Simulation summary

As measured, Te (hexagonal (trigonal symmetry), P3121) at ambient pressure has a density of 6.24 g/cm³ (298 K). As measured, Te (selenium type, hexagonal, P3121) at ambient pressure has a = 4.457, c = 5.929 Å. We ran PBE+D3(BJ) on trigonal Te (space group P3121) (at 4 GPa) and found that its a-axis length is 4.126 Å, its c is 5.970 Å, its crystallographic density Dx is 7.221 g cm⁻³, its average distance from each atom to its closest neighbor is 2.920 Å, its shortest bond length from Te to its first coordination sphere is 2.920 Å and its maximum distance from Te to its first-shell neighbors is 2.920 Å.